Simulation summary

With HSE06-D3(BJ)//r2SCAN+rVV10, we obtain for the reaction C11H19O2* + H2 → Hthd + H* at a full inhibitor layer of 2,2,6,6-tetramethyl-3,5-heptanedione (enol) (bound by Hthd + OH* → C11H19O2* + H2O; 1.8 per nm²) on a-Al2O3 (7.2 OH/nm²) (lateral cell area: 1.11 nm²) (remark: r2SCAN+rVV10 missed its lab check on layers' densities and losses; a higher saddle may lie on the way; crowded by its periodic images; one patch of a glass that a learned potential made; the slab has a lower form) an activation barrier (from the adsorbed state) of 1.94 eV and a transition-state energy (relative to the separated reactants) of 1.83 eV. With HSE06-D3(BJ)//r2SCAN+rVV10, we obtain for the reaction Ge-H* + B2H6 → Ge-B2H5* + H2 on Ge(100)-(2×1), with one H on each dimer atom (1.28 nm² cell) (remark: r2SCAN+rVV10 missed its lab check on barriers; a higher saddle may lie on the way; other bonds change too; the saddle may be that of another motion) an activation barrier (from the adsorbed state) of 1.27 eV and a transition-state energy (relative to the separated reactants) of 0.99 eV. Calculations on the reaction Mo(NtBu)2(NMe2)* + H2 → MoH(NtBu)2* + HNMe2 on O-Mo(NtBu)2(NMe2)* on amorphous Ta2O5 (4.7 OH nm⁻²) formed from (tBuN)2(NMe2)2Mo and O-H* by HNMe2 elimination (lateral cell area: 1.27 nm²) with HSE06-D3(BJ)//r2SCAN+rVV10 (remark: not checked against measurements; one patch of a glass that a learned potential made; the reference surface relaxed to a lower form; the slab has a lower form) yield an activation barrier (from the adsorbed state) of 1.10 eV, a transition-state energy (relative to the separated reactants) of 1.02 eV, a reaction energy (from the separated reactants to the adsorbed products) of -0.56 eV, a reaction energy (from the separated reactants to the separated products) of 0.75 eV and a desorption energy of the gaseous product of 1.30 eV. With r2SCAN+rVV10, we obtain for the reaction Ru(dmpd)* + H2 → RuH(dmpd)* + H* (with that H on an atom that held the fragment) on hydroxylated monoclinic ZrO2(-111), with 4.5 bridging OH per nm², carrying the product of O-H* + Ru(dmpd)2 → O-Ru(dmpd)* + Hdmpd (lateral cell area: 1.33 nm²) (remark: not checked against measurements; includes a rearrangement of the surface; the precursor's own reaction is doubtful) an activation barrier (from the adsorbed state) of 0.89 eV. With r2SCAN+rVV10, we obtain for the reaction Ru(dmbd)(CO)3 → Ru(dmbd)(CO)2* + CO (Ru(dmbd)(CO)3 = tricarbonyl(2,3-dimethylbutadiene)ruthenium) on amorphous HfO2 with 6.7 F per nm² (1.19 nm² cell) (remark: this method missed its lab check on barriers; one patch of a glass that a learned potential made; the slab has a lower form) an activation barrier (from the adsorbed state) of 1.30 eV and a transition-state energy (relative to the separated reactants) of 0.09 eV. Calculations on the reaction RuO4 → RuO4* (with its Ru=O added across a bond of the surface's Si, which opens) on α-cristobalite SiO2(101) with 4.9 OCH3 per nm² (1.63 nm² cell) with optB88-vdW//r2SCAN+rVV10 (remark: r2SCAN+rVV10 missed its lab check on barriers) yield an activation barrier (from the adsorbed state) of 1.96 eV and a transition-state energy (relative to the separated reactants) of 1.42 eV. With ωB97M-V//r2SCAN+rVV10, we obtain for the reaction MoO2(acac)* + H2 → MoHO2* + Hacac on amorphous WO3 with 4.1 OH per nm² (a model of tungsten's native oxide), carrying the product of MoO2(acac)2 → MoO2(acac)* + acac* (lateral cell area: 1.46 nm²) (remark: not checked against measurements; one patch of a glass that a learned potential made; the precursor's own reaction is doubtful) an activation barrier (from the adsorbed state) of 1.32 eV, a transition-state energy (relative to the separated reactants) of 1.24 eV and a reaction energy (from the separated reactants to the adsorbed products) of 0.93 eV. With optB88-vdW//r2SCAN+rVV10, we obtain for the reaction Si-H* + RuO4 → Si-(RuO4·H)* on silicon (100)-(2×1) surface in which every dimer carries one NH2 group and one hydrogen atom (NH2 always on the same side of the row) (lateral cell area: 1.18 nm²) (remark: r2SCAN+rVV10 missed its lab check on barriers; a lower path may exist; a lower, reacted state exists; an electron probably moves on adsorption) an activation barrier (from the adsorbed state) of 0.10 eV.